DFT results

Ti on Hf's site in a stack of monoclinic HfO2(001) between TiN(111) electrodes, 2.8 Å from the electrode's outer plane at interface 1, at a site bonded to 6 O, 6.3×10¹³ per cm²
functional: LAK
remark: one site in one model
number of Bader electrons that the electrode gains from the defect: -0.11
Bader charge of the Ti atom: 1.94 e

O vacancy in an orthorhombic-phase Hf$_{0.5}$Zr$_{0.5}$O$_{2}$ stack with TiN(111) top and bottom electrodes and an additional 5.6 O atoms/nm², in Hf$_{0.5}$Zr$_{0.5}$O$_{2}$ (orthorhombic), d = 3.8 Å from the outer electrode plane at interface 2, bonded neighbors 1 Hf + 2 Zr, 6.3x10^13 cm^-2
functional: r2SCAN meta-GGA
remark: one site in one model
number of Bader electrons that the electrode gains from the defect: 0.00
shortest distance across the vacancy, Zr-Zr: 3.41 Å